We ran PBEsol on the band of the C-C stretch of CH3 bonded to C (mixed with the N-C stretch of CH2 bonded to C and N; the lower in wavenumber of 2 such; one mode per cell) at the reacting site before the step O-H* + (O)2Hf(NEtMe)2* → (O)3Hf(NEtMe)* + HNEtMe (earlier: Hf(NEtMe)4 binds at O-H and loses NEtMe as HNEtMe, then the grafted group loses NEtMe as HNEtMe to another O-H) on amorphous SiO2 with 4.1 OH per nm² (1.5 nm² cell) (remark: one small patch, and a learned potential made the glass) and found that its average length of the bonds undergoing the stretching vibration is 1.522 Å. We ran r2SCAN+rVV10 on the band of the Ru-N stretch of NH bonded to Ru and Si (mixed with the skeletal bend at Si bonded to four N; one mode per cell) at the reacting site after the step N-H* + Ru(EtCp)(dmpd) → N-Ru(EtCp)* + Hdmpd (dmpd = 2,4-dimethylpentadienyl) on β-Si3N4(0001) covered with NH2 (6.0 nm⁻²) and NH (6.0 nm⁻²) (simulation cell of 1.5 nm²) (remark: the product may have lower forms) and found that its average length of the bonds undergoing the stretching vibration is 1.938 Å and its Cartesian force constant of the bonded pair projected onto the bond axis is 14.0 eV/Å². We ran r2SCAN+rVV10 on the band of the O-H stretch of OH bonded to Ga (one mode per cell) at the reacting site after the step O-H* + O-ZnEt* → (O)2Zn* + C2H6 (earlier: ZnEt2 binds at O-H and loses Et as C2H6) on amorphous InGaZnO4 with 6.9 OH per nm² (1.2 nm² cell) (remark: one small patch, and a learned potential made the glass; the product may have lower forms) and found that its average length of the bonds undergoing the stretching vibration is 0.962 Å and its Cartesian force constant of the bonded pair projected onto the bond axis is 50.1 eV/Å². We ran rev-vdW-DF2 on the band of the C-H stretch of CH3 bonded to N (the lower in wavenumber of 2 such; 2 modes per cell) at the reacting site before the step NMe2* + H* → HNMe2 (earlier: HNMe2 dissociates at a bond to H) on clean Mo(110) surface (simulation cell of 1.1 nm²) and found that its average length of the bonds undergoing the stretching vibration is 1.114 Å. When the band of the antisymmetric Hf-Cl stretch of Cl bonded to Hf (mixed with the motion of the slab's own bonds; one mode per cell) at the reacting site after the step HfCl3* → HfCl2* + Cl* (earlier: HfCl4 dissociates at its bond to Cl) on bare Si(100), with buckled dimers (p(2×2)) (1.2 nm² cell) is calculated with r2SCAN+rVV10 (remark: the product may have lower forms), the average length of the bonds undergoing the stretching vibration is 2.298 Å and the Cartesian force constant of the bonded pair projected onto the bond axis is 16.2 eV/Å². When the band of the Mo-Cl stretch of Cl bonded to Mo (one mode per cell) at the reacting site after the step O-H* + MoO2Cl2 → O-MoO2Cl* + HCl on hydroxylated m-HfO2(001) with 7.6 bridging OH/nm² (simulation cell of 1.1 nm²) is calculated with rev-vdW-DF2 (remark: the product may have lower forms), the average length of the bonds undergoing the stretching vibration is 2.371 Å. When the band of the C-H stretch of CH bonded to two C and Ru (4 modes per cell) at the reacting site before the step C5H5* + H* → CpH (earlier: CpH dissociates at a bond to H) on clean Ru(0001) surface (simulation cell of 1.0 nm²) is calculated with rev-vdW-DF2, the average length of the bonds undergoing the stretching vibration is 1.092 Å. We ran PBEsol on the band of the Al-Cl stretch of Cl bonded to Al (one mode per cell) at the reacting site after the step MoCl5 → MoCl4* + Cl* on bare Al(111) (1.1 nm² cell) (remark: the product may have lower forms) and found that its average length of the bonds undergoing the stretching vibration is 2.177 Å.